{"compound": "the reaction NH3* + Cl* → NH2* + HCl* on W(110)", "method": "rev-vdW-DF2", "remark": "this method missed its lab check; only an estimate, as no saddle converged", "E_act vs. separately adsorbed reactants [eV]": 1.76}
{"compound": "AlF* + H* → Al* + HF* on the Mo(110) surface", "method": "r2SCAN+rVV10//rev-vdW-DF2", "remark": "the same calculation in rev-vdW-DF2 missed its lab check", "E_act vs. separately adsorbed reactants [eV]": 2.62}
{"compound": "reaction Rh(acac)2* + H* → Rh(acac)* + Hacac* on Al/Rh-terminated RhAl(110)", "system": "Hacac: acetylacetone (enol), acac: acetylacetonate", "method": "RPBE//rev-vdW-DF2", "remark": "the barrier may be far too high, as the path may not begin at the reactant's lowest pose; only an estimate, as no saddle converged", "E_act vs. separately adsorbed reactants [eV]": 1.11}
{"compound": "surface step CHCCHC* + O* → CCHCC* + OH* on the (211) face of iridium", "method": "rev-vdW-DF2", "remark": "this method missed its lab check", "E_act vs. separately adsorbed reactants [eV]": 1.71}
{"compound": "reaction Ru(C6H6)* + O* → Ru(cyclo[CCHCHCHCHCH])* + OH* on Ru(10-15)", "method": "r2SCAN+rVV10//rev-vdW-DF2", "remark": "the same calculation in rev-vdW-DF2 missed its lab check", "E_act vs. separately adsorbed reactants [eV]": 1.82}
{"compound": "Rh(111) surface reaction step RhF5(s) + AlH3F(s) → RhHF5(s) + AlH2F(s), with (s) denoting an adsorbed surface species", "method": "r2SCAN+rVV10//rev-vdW-DF2", "remark": "the same calculation in rev-vdW-DF2 missed its lab check; a much lower path may exist; only an estimate, as no saddle converged; the slab's lower magnetic state isn't used; further bonds break past the saddle", "E_act vs. separately adsorbed reactants [eV]": 2.43}
{"compound": "the reaction SiCl* + H* → HCl* + Si* on Ru/Si-terminated CsCl-type RuSi(110)", "method": "RPBE//rev-vdW-DF2", "E_act vs. separately adsorbed reactants [eV]": 1.67}
{"compound": "surface reaction Si3H8* + I* → SiH3SiH2SiH2* + HI* on the Si-terminated (112) surface of tetragonal MoSi2", "method": "RPBE//rev-vdW-DF2", "E_act vs. separately adsorbed reactants [eV]": 1.31}
{"compound": "AlH3Br* + TiBr3* ⟶ TiHBr3* + AlH2Br* step at the Al-terminated γ-TiAl (110) slab", "method": "optB88-vdW//rev-vdW-DF2", "remark": "the same calculation in rev-vdW-DF2 missed its lab check; a bond is so stretched that an adsorbate may be little more than its pieces; further bonds break past the saddle", "E_act vs. separately adsorbed reactants [eV]": 0.13}
{"compound": "reaction Ni(tmeda)Cl2* + H* → Ni(tmeda)Cl* + HCl* on Ni/Si-terminated NiSi(111)", "system": "tmeda: tetramethylethylenediamine", "method": "rev-vdW-DF2", "remark": "this method missed its lab check; only an estimate, as no saddle converged; further bonds break past the saddle", "E_act vs. separately adsorbed reactants [eV]": 1.03}
{"compound": "elementary step Co(CH3)Cl* + H* → CoCl* + CH4* on Al/Co-terminated CoAl(110)", "method": "optB88-vdW//rev-vdW-DF2", "remark": "the same calculation in rev-vdW-DF2 missed its lab check; the saddle is only one stage's, and another may be higher; DFT didn't follow the whole path", "E_act vs. separately adsorbed reactants [eV]": 0.55}
{"compound": "the reaction NH3* + I* → NH2* + HI* on Si-terminated NiSi2(111)", "method": "RPBE//rev-vdW-DF2", "remark": "a lower minimum lies just before the saddle; the top lies below the separated reactants or products", "E_act vs. separately adsorbed reactants [eV]": 1.04}
{"compound": "reaction Al(CH3CH(CH2)CH3)2* + ScCp2Cl* → Al(CH3CH(CH2)CH3)2Cl* + ScCp2* on Al/Sc-terminated Al3Sc(111)", "method": "RPBE//rev-vdW-DF2", "E_act vs. separately adsorbed reactants [eV]": 1.01}
{"compound": "conversion of adsorbed WOF4 and adsorbed SiI3 into adsorbed WOF3 and adsorbed SiFI3 on Si-terminated tetragonal WSi2(112)", "method": "optB88-vdW//rev-vdW-DF2", "remark": "the same calculation in rev-vdW-DF2 missed its lab check; further bonds break past the saddle", "E_act vs. separately adsorbed reactants [eV]": 0.43}
{"compound": "reaction RuCl2(CO)3* + AlCl3* → RuCl(CO)3* + AlCl4* on the Al-terminated RuAl(100) surface", "method": "optB88-vdW//rev-vdW-DF2", "remark": "the same calculation in rev-vdW-DF2 missed its lab check; only an estimate, as no saddle converged", "E_act vs. separately adsorbed reactants [eV]": 0.22}
{"compound": "formation of NH2* and OH* from NH3* and O* on the (001) facet of β-Mo2N terminated by both molybdenum and nitrogen", "method": "r2SCAN+rVV10//rev-vdW-DF2", "remark": "the same calculation in rev-vdW-DF2 missed its lab check; the program warned about an electronic state; a lower minimum lies just before the saddle", "E_act vs. separately adsorbed reactants [eV]": 0.15}
{"compound": "the reaction TiCl4* + H* → TiCl3* + HCl* on Si-terminated C54-TiSi2(111)", "method": "r2SCAN+rVV10//rev-vdW-DF2", "remark": "the same calculation in rev-vdW-DF2 missed its lab check", "E_act vs. separately adsorbed reactants [eV]": 1.29}
{"compound": "reaction Ni(dmap)2* + H* → Ni(dmap)* + Hdmap* on Ni-terminated δ-Ni2Si(100) (axes b < a < c)", "system": "Hdmap: 1-dimethylamino-2-propanol, dmap: 1-dimethylamino-2-propoxide", "method": "r2SCAN+rVV10//rev-vdW-DF2", "remark": "the same calculation in rev-vdW-DF2 missed its lab check; may include the slab's own magnetism; a lower path, on which other bonds change too, may exist; only an estimate, as no saddle converged", "E_act vs. separately adsorbed reactants [eV]": 0.88}
{"compound": "Al(CH3)3I* + Cu* → Al(CH3)2I* + Cu(CH3)* on Al-terminated θ-CuAl2(001)", "method": "r2SCAN+rVV10//rev-vdW-DF2", "remark": "the same calculation in rev-vdW-DF2 missed its lab check; the surface itself rearranges; only an estimate, as no saddle converged", "E_act vs. separately adsorbed reactants [eV]": 0.98}
{"compound": "Ti(C2H5)(CH3)Cl2(a) + H(a) → Ti(CH3)Cl2(a) + C2H6(a) on Al3Ti(110) (Al-terminated)", "method": "rev-vdW-DF2", "remark": "this method missed its lab check", "E_act vs. separately adsorbed reactants [eV]": 0.84}
{"compound": "surface reaction AlCl3* + NiCl2* ⟶ AlCl4* + NiCl* on the Al/Ni-terminated NiAl(110) slab", "method": "rev-vdW-DF2", "remark": "this method missed its lab check; only an estimate, as no saddle converged; further bonds break past the saddle; the top lies below the separated reactants or products", "E_act vs. separately adsorbed reactants [eV]": 0.30}
{"compound": "the reaction CH3NC* + O* → CH2NC* + OH* on Co(0001)", "method": "RPBE//rev-vdW-DF2", "E_act vs. separately adsorbed reactants [eV]": 1.45}
{"compound": "reaction Ni(EtCp)2* + O* → Ni(cyclo[C(CHCH3)CHCHCHCH])(EtCp)* + OH* on Ni(111)", "method": "r2SCAN+rVV10//rev-vdW-DF2", "remark": "the same calculation in rev-vdW-DF2 missed its lab check; the barrier may be too low, as DFT didn't follow the whole path", "E_act vs. separately adsorbed reactants [eV]": 0.82}